Computed values

wurtzite AlN, 180° DW, (112̄0) wall plane, V_Al at the wall, the armchair inversion boundary, charge -3, one defect per 107 Å² of wall / LDA on r²SCAN+rVV10 geometries (remark: not checked against measurements; uncorrected for its images' field, which can attract the wall) / Eb to the domain wall (positive if attractive): 0.442 eV / magnitude of ΔE between the domains on either side of the wall: 0.000 eV
Mg_Al–V_N pair at the 180° domain wall lying in the (101̄0) plane of wurtzite AlN, the zigzag inversion boundary IDB*, charge +2, defect at (0.333, 0.667, 0) and (0.333, 0.667, -0.5) of the non-polar parent's cell, one defect per 93 Å² of wall / HSE06 on r²SCAN+rVV10 geometries (remark: not checked against measurements; uncorrected for its images' field, which can attract the wall) / Eb to the domain wall (positive if attractive): 0.467 eV / magnitude of ΔE between the domains on either side of the wall: 0.268 eV